DFT results

free-standing rutile (P42/mnm) GeO2(101) slab with 6 cation layers, cell: 2×1, cell area: 46 Å², HF uptake: 2 per face per cell by one-shot HSE06 on r2SCAN+rVV10 orbitals and geometries (remark: not checked against measurements; sensitive to the arrangement of H; the k-mesh can miss a band edge) => bulk-referenced electron affinity (average of the two surfaces) 5.36 eV
wurtzite ZnO (P63mc), Pt on Zn's site, net spin 0 μB at charge 0 and 1 μB at charge -1, in a metastable form at charge 0 by r2SCAN + one-dimensional multiphonon theory with HSE06 coupling (remark: one charge would lose its carrier to a band; other routes probably dominate; such values missed their lab check badly, and real capture can be far faster) => direct multiphonon hole capture cross-section at 300 K, charge state -1 5.5e-20 cm²